Calculated properties

| crystal | symmetry | case | functional | remark | result | experiment |
|---|---|---|---|---|---|---|
| ZnOs2O6 | P42/mnm, no. 136 | - | r²SCAN | - | bulk modulus 228 GPa | - |
| FrWCl7 | P-1, no. 2 | - | r²SCAN | - | density 3.53 g/cm³; energy above competing phases 16 meV/atom | - |
| Ge2WO7 | P-1, no. 2 | - | r2SCAN+rVV10 | - | energy above competing phases 33 meV/atom | - |
| B6As | Pmna, no. 53 | - | r²SCAN | - | bulk modulus 162 GPa | B6As (rhombohedral (icosahedral)): bulk modulus 150 GPa (298 K, Vinet equation-of-state fit, up to 47 GPa, synchrotron X-ray diffraction) |
| FeRuO4 | P21/c, no. 14 | - | r²SCAN | not an altermagnet | spin polarisation of a current along its best direction 0.00 %; largest altermagnetic splitting 0.00 eV; mean altermagnetic splitting 0.000 eV | - |
| SrGa2Sn3 | Pmn21, no. 31 | - | r²SCAN | - | volume 27.8 Å³/atom | - |
| Ba2As | R-3m, no. 166 | - | r²SCAN | - | calculated band gap 0.00 eV | - |
| Hf2TaC2N | R-3m, no. 166 | - | r²SCAN | - | formation energy -1.25 eV/atom | - |
| SnO | P21/c | - | r2SCAN+rVV10 | - | density 5.86 g/cm³; energy above competing phases 61 meV/atom; cohesive energy 4.56 eV/atom | SnO (P4/nmm): density 6.45 g/cm³ (given as specific gravity), cohesive energy 837.1 kJ/mol (atomisation enthalpy at 298 K) |
| Bi2VO4 | I4/mmm, no. 139 | - | r2SCAN+U+rVV10 | - | density 8.64 g/cm³; energy above competing phases 303 meV/atom; states at Fermi level 0.31 per eV per atom | - |
| ScNi5 | P63mc, no. 186 | - | r²SCAN | - | largest atomic moment 0.61 μB; magnetisation 0.33 T; size of the spin polarisation at Fermi level 36 %; lead of parallel spins over the best other order 23 meV per magnetic atom | - |
| Ir3B(02-21) surface | R-3c, no. 167 | - | r²SCAN | - | surface energy 2.16 J/m2 | - |
| Si4C4HCl | P3m1, no. 156 | - | r²SCAN | - | bulk modulus 85 GPa | - |
| MgAl3GeN5 | P21, no. 4 | - | r²SCAN | - | density 3.78 g/cm³; energy above competing phases 19 meV/atom; cohesive energy 5.28 eV/atom | - |
| CuGeC | P-3m1, no. 164 | no spin | r²SCAN | - | density 6.41 g/cm³; cohesive energy 4.81 eV/atom; states at Fermi level 0.211 per eV per atom | - |
| Ni7Fe10TiO24 | C2/m, no. 12 | - | r²SCAN | - | shear modulus 77 GPa; Young's modulus 205 GPa | - |
| Nb10V14GaSn7H2 | Pmmm, no. 47 | - | r²SCAN | - | density 7.68 g/cm³; energy above competing phases 51 meV/atom; states at Fermi level 0.73 per eV per atom | - |
| MgMnGe2O6 | P-3m1, no. 164 | - | r2SCAN+U | the magnetic order is undecided | largest atomic moment 4.29 μB; magnetisation 0.00 T; lead of parallel spins over the best other order -1 meV per magnetic atom | - |
| AcTaO4 | C2/c, no. 15 | - | HSE | - | calculated least direct gap 6.09 eV | - |
| Zr2WN4 | P63/mmc | - | r²SCAN | - | volume 12.4 Å³/atom | - |
| Ba3Sc4O9 | P63/m, no. 176 | - | HSE | - | magnetic moment 0.00 μB/atom | - |
| FeRu2 | Cmcm, no. 63 | - | r²SCAN | - | volume 13.0 Å³/atom | - |
| GaSb3O6 | P21/m, no. 11 | - | r2SCAN+rVV10 | - | volume 16.1 Å³/atom | - |
| NiCrF6 | R-3 | - | r2SCAN+rVV10 | - | formation energy -2.61 eV/atom | - |